First-principles data

r²SCAN+rVV10 predicts that OsSe2Br12 in C2/m has an average QTAIM charge of Os of 1.13 e, an average QTAIM charge of Se of 0.84 e and an average QTAIM charge of Br of -0.23 e. r²SCAN+rVV10 gives C16H13NO2S in Cc an average QTAIM charge of C of 0.16 e, an average QTAIM charge of H of 0.07 e, an average QTAIM charge of O of -1.12 e, an average QTAIM charge of N of -1.29 e and an average QTAIM charge of S of 0.11 e. r²SCAN+rVV10 predicts that C24H16N2 in Cm has an average QTAIM charge of C of 0.07 e, an average QTAIM charge of H of 0.06 e and an average QTAIM charge of N of -1.29 e. r²SCAN+rVV10 predicts that CsZnAlAs2 in Cmme has an average QTAIM charge of Cs of 0.78 e, an average QTAIM charge of Zn of 0.40 e, an average QTAIM charge of Al of 2.02 e and an average QTAIM charge of As of -1.60 e. r2SCAN meta-GGA predicts that Zr2Rh2BiSb in Pm, monoclinic has an average QTAIM charge of Zr of 1.64 e, an average QTAIM charge of Rh of -1.31 e, an average QTAIM charge of Bi of -0.32 e and an average QTAIM charge of Sb of -0.33 e. r2SCAN meta-GGA predicts that La3Pt8Ga3 in C2/m, monoclinic has an average QTAIM charge of La of 1.70 e, an average QTAIM charge of Pt of -0.89 e and an average QTAIM charge of Ga of 0.66 e. r²SCAN+U gives Li4CrPaO6 in C2, monoclinic an average QTAIM charge of Li of 0.90 e, an average QTAIM charge of Cr of 1.81 e, an average QTAIM charge of Pa of 2.85 e and an average QTAIM charge of O of -1.38 e. r2SCAN meta-GGA predicts that Fe2Ni6Pt in C2/m, monoclinic has an average QTAIM charge of Fe of 0.59 e, an average QTAIM charge of Ni of -0.05 e and an average QTAIM charge of Pt of -0.86 e. r2SCAN meta-GGA gives BaCuCrS3 in Cmcm, orthorhombic an average QTAIM charge of Ba of 1.46 e, an average QTAIM charge of Cu of 0.49 e, an average QTAIM charge of Cr of 1.40 e and an average QTAIM charge of S of -1.12 e. r2SCAN meta-GGA gives DyFe6Sn6 in Cmcm an average QTAIM charge of Dy of 1.42 e, an average QTAIM charge of Fe of 0.01 e and an average QTAIM charge of Sn of -0.25 e. r2SCAN meta-GGA predicts that GdAgS2 in P41212 has an average QTAIM charge of Ag of 0.39 e, an average QTAIM charge of Gd of 1.95 e and an average QTAIM charge of S of -1.17 e. r2SCAN meta-GGA gives Zr2RuRh in P4/mmm, tetragonal an average QTAIM charge of Zr of 1.56 e, an average QTAIM charge of Ru of -1.55 e and an average QTAIM charge of Rh of -1.56 e. r2SCAN meta-GGA gives CsKGeF6 in P312, trigonal an average QTAIM charge of Cs of 0.96 e, an average QTAIM charge of K of 0.91 e, an average QTAIM charge of Ge of 2.79 e and an average QTAIM charge of F of -0.78 e. r2SCAN meta-GGA predicts that BaHfAu2Ga2 in P-6m2, hexagonal has an average QTAIM charge of Ba of 1.32 e, an average QTAIM charge of Hf of 1.70 e, an average QTAIM charge of Au of -1.32 e and an average QTAIM charge of Ga of -0.19 e. r2SCAN meta-GGA gives Ni8GeSi7 in P-1, triclinic an average QTAIM charge of Ni of -0.47 e, an average QTAIM charge of Ge of 0.20 e and an average QTAIM charge of Si of 0.50 e. r²SCAN+U predicts that K2CuPt2O6 in C2/m has an average QTAIM charge of K of 0.86 e, an average QTAIM charge of Cu of 1.21 e, an average QTAIM charge of Pt of 1.54 e and an average QTAIM charge of O of -1.00 e. r2SCAN meta-GGA predicts that LuPt2Si2 in P4/nmm, tetragonal has an average QTAIM charge of Lu of 1.80 e, an average QTAIM charge of Pt of -1.95 e and an average QTAIM charge of Si of 1.05 e. r2SCAN meta-GGA gives Y4Co2In5 in P2/m, monoclinic an average QTAIM charge of Y of 1.52 e, an average QTAIM charge of Co of -1.18 e and an average QTAIM charge of In of -0.75 e. r2SCAN meta-GGA predicts that ZnInF5 in C2/c has an average QTAIM charge of Zn of 1.56 e, an average QTAIM charge of In of 2.23 e and an average QTAIM charge of F of -0.76 e. r2SCAN meta-GGA predicts that RhF4 (rhodium tetrafluoride) in Fdd2, orthorhombic has an average QTAIM charge of Rh of 2.02 e and an average QTAIM charge of F of -0.50 e. r2SCAN meta-GGA gives Na2Al2As3 in P21/c, monoclinic an average QTAIM charge of Na of 0.84 e, an average QTAIM charge of Al of 2.00 e and an average QTAIM charge of As of -1.90 e. r²SCAN+rVV10 predicts that C22H26O4 in P-1, triclinic has an average QTAIM charge of C of 0.17 e, an average QTAIM charge of H of 0.04 e and an average QTAIM charge of O of -1.21 e. r²SCAN+rVV10 predicts that KInHfTe3 in P21/m, monoclinic has an average QTAIM charge of K of 0.79 e, an average QTAIM charge of In of 0.49 e, an average QTAIM charge of Hf of 1.84 e and an average QTAIM charge of Te of -1.04 e. r²SCAN+rVV10 gives LaAc2ThBi4 in P2/m, monoclinic an average QTAIM charge of La of 1.54 e, an average QTAIM charge of Ac of 1.68 e, an average QTAIM charge of Th of 1.75 e and an average QTAIM charge of Bi of -1.66 e. r2SCAN meta-GGA gives FrAm(SO4)2 in P-1, triclinic an average QTAIM charge of Fr of 0.95 e, an average QTAIM charge of Am of 2.29 e, an average QTAIM charge of S of 4.09 e and an average QTAIM charge of O of -1.43 e. r²SCAN+rVV10 predicts that RbPaI6 in C2/m has an average QTAIM charge of Rb of 0.87 e, an average QTAIM charge of Pa of 2.14 e and an average QTAIM charge of I of -0.50 e. r²SCAN+rVV10 gives SrZrBi2 in R-3m an average QTAIM charge of Sr of 1.36 e, an average QTAIM charge of Zr of 1.54 e and an average QTAIM charge of Bi of -1.45 e. r2SCAN meta-GGA gives Y2Sc3Pt2 in C2/m, monoclinic an average QTAIM charge of Y of 1.25 e, an average QTAIM charge of Sc of 1.05 e and an average QTAIM charge of Pt of -2.82 e. r2SCAN meta-GGA gives BiZnO2F in P4mm, tetragonal an average QTAIM charge of Bi of 1.94 e, an average QTAIM charge of Zn of 1.38 e, an average QTAIM charge of O of -1.25 e and an average QTAIM charge of F of -0.82 e. r2SCAN meta-GGA predicts that CuAg2Al6 in Immm has an average QTAIM charge of Cu of -3.03 e, an average QTAIM charge of Ag of -2.81 e and an average QTAIM charge of Al of 1.44 e. r2SCAN meta-GGA gives Sc2RuAg2 in I4/mmm, tetragonal an average QTAIM charge of Sc of 1.53 e, an average QTAIM charge of Ru of -1.79 e and an average QTAIM charge of Ag of -0.64 e. r2SCAN meta-GGA gives ScWMn in Imma, orthorhombic an average QTAIM charge of Sc of 1.49 e, an average QTAIM charge of W of -1.06 e and an average QTAIM charge of Mn of -0.43 e.